DFT results

When RbOH·3H2O (P21/c, monoclinic) is calculated with r2SCAN+rVV10, the E_form is -1.21 eV atom⁻¹.